Calculated properties

Formula  Symmetry  System  Functional  VBM depth below vacuum [eV]
BeCd2SeTe2  Imm2  (010) surface, 6.4 Å film  HSE06  5.40